Relaxed structures from a DFT study of these cases:
- bis(ethylcyclopentadienyl)ruthenium adsorbed on a full inhibitor layer of p-toluidine (bound by toluidine → C7H8N* + ½ H2; 1.9 per nm²) on bare Ru(0001)
- the reaction Ru(EtCp)2 → C14H17Ru* + H* (by C-H scission; Ru(EtCp)2 = bis(ethylcyclopentadienyl)ruthenium) at a full inhibitor layer of p-toluidine (bound by toluidine → C7H8N* + ½ H2; 1.9 per nm²) on bare Ru(0001)
- the reaction [C7H7N]H* + Ru(EtCp)2 → [C7H7N]Ru(EtCp)* + EtCpH (Ru(EtCp)2 = bis(ethylcyclopentadienyl)ruthenium) at a full inhibitor layer of p-toluidine (bound by toluidine → C7H8N* + ½ H2; 1.9 per nm²) on bare Ru(0001)
- bis(ethylcyclopentadienyl)ruthenium adsorbed on a full inhibitor layer of p-toluidine (bound by toluidine → C7H8N* + ½ H2; 1.9 per nm²), less one molecule per cell, on bare Ru(0001)
- the reaction Ru(EtCp)2 → C14H17Ru* + H* (by C-H scission; Ru(EtCp)2 = bis(ethylcyclopentadienyl)ruthenium) at a full inhibitor layer of p-toluidine (bound by toluidine → C7H8N* + ½ H2; 1.9 per nm²), less one molecule per cell, on bare Ru(0001)

They can include metastable forms and reference structures, such as a clean host or a free molecule. Learned potentials proposed many of the starting structures, and made any amorphous part.

A slab (C14H16N2Ru100), relaxed in r2SCAN+rVV10 with the first 50 atoms held:
132
Lattice="13.485 0 0 -6.7425 11.6784 0 0 0 25" pbc="T T F"
Ru 0 1.557 6
Ru 2.697 1.557 6
Ru 5.394 1.557 6
Ru 8.091 1.557 6
Ru 10.788 1.557 6
Ru -1.349 3.893 6
Ru 1.348 3.893 6
Ru 4.045 3.893 6
Ru 6.742 3.893 6
Ru 9.439 3.893 6
Ru -2.697 6.229 6
Ru 0 6.229 6
Ru 2.697 6.229 6
Ru 5.394 6.229 6
Ru 8.091 6.229 6
Ru -4.046 8.564 6
Ru -1.349 8.564 6
Ru 1.348 8.564 6
Ru 4.045 8.564 6
Ru 6.742 8.564 6
Ru -5.394 10.9 6
Ru -2.697 10.9 6
Ru 0 10.9 6
Ru 2.697 10.9 6
Ru 5.394 10.9 6
Ru 1.348 0.779 8.126
Ru 4.045 0.779 8.126
Ru 6.742 0.779 8.126
Ru 9.439 0.779 8.126
Ru 12.136 0.779 8.126
Ru 0 3.114 8.126
Ru 2.697 3.114 8.126
Ru 5.394 3.114 8.126
Ru 8.091 3.114 8.126
Ru 10.788 3.114 8.126
Ru -1.349 5.45 8.126
Ru 1.348 5.45 8.126
Ru 4.045 5.45 8.126
Ru 6.742 5.45 8.126
Ru 9.439 5.45 8.126
Ru -2.697 7.786 8.126
Ru 0 7.786 8.126
Ru 2.697 7.786 8.126
Ru 5.394 7.786 8.126
Ru 8.091 7.786 8.126
Ru -4.046 10.121 8.126
Ru -1.349 10.121 8.126
Ru 1.348 10.121 8.126
Ru 4.045 10.121 8.126
Ru 6.742 10.121 8.126
Ru 5.388 1.566 10.24
Ru 8.087 1.564 10.222
Ru 10.793 1.562 10.242
Ru 9.438 3.892 10.244
Ru 0.001 6.219 10.222
Ru 8.087 6.232 10.244
Ru -2.704 10.9 10.248
Ru 5.395 10.897 10.245
Ru 0.005 1.551 10.261
Ru 2.696 1.556 10.258
Ru -1.342 3.884 10.255
Ru 1.345 3.889 10.251
Ru 4.04 3.895 10.254
Ru 6.74 3.886 10.253
Ru -2.696 6.234 10.269
Ru 2.697 6.231 10.259
Ru 5.395 6.223 10.264
Ru -4.048 8.563 10.254
Ru -1.354 8.562 10.255
Ru 1.358 8.57 10.255
Ru 4.048 8.561 10.262
Ru 6.743 8.563 10.252
Ru -5.393 10.896 10.258
Ru 0 10.902 10.256
Ru 2.695 10.904 10.258
Ru 1.357 0.774 12.309
Ru 4.005 0.774 12.294
Ru 6.698 0.773 12.315
Ru 9.488 0.78 12.309
Ru 12.179 0.772 12.29
Ru -0.008 3.055 12.312
Ru 2.722 3.085 12.298
Ru 5.343 3.133 12.312
Ru 10.804 3.1 12.293
Ru -1.372 5.408 12.329
Ru 4.08 5.443 12.301
Ru 6.732 5.476 12.301
Ru 9.399 5.466 12.281
Ru 0.006 7.807 12.296
Ru 2.751 7.794 12.309
Ru 5.401 7.776 12.31
Ru 8.067 7.782 12.297
Ru -4.053 10.137 12.3
Ru -1.388 10.139 12.287
Ru 4.088 10.095 12.289
Ru 6.736 10.119 12.307
Ru 8.096 3.143 12.367
Ru 1.368 5.431 12.352
Ru -2.728 7.794 12.361
Ru 1.374 10.121 12.351
C 8.169 0.032 14.428
C 6.883 0.706 14.438
C 6.842 2.144 14.404
C 9.286 2.264 14.411
C -0.062 4.856 14.429
C -1.381 6.977 14.43
C 1.113 6.997 14.385
C -0.135 7.711 14.419
C 9.379 0.825 14.452
C 8.029 2.959 14.514
C -1.334 5.528 14.475
C 1.193 5.561 14.503
N -2.542 7.693 14.469
N 1.444 10.347 14.475
H 5.9 2.616 14.693
H 10.182 2.819 14.701
H -0.046 3.8 14.711
H 2.007 7.561 14.667
H 2.38 10.031 14.732
H -3.322 7.114 14.778
H -0.137 8.726 14.798
H 6.046 0.161 14.864
H 10.279 0.374 14.86
H -2.188 5.003 14.891
H 2.428 3.879 15.045
H 7.05 4.814 15.019
H 8.812 4.894 15.046
H 3.283 5.428 15.013
C 7.955 4.253 15.278
C 2.333 4.947 15.27
H 2.172 5.059 16.349
H 7.947 4.065 16.359
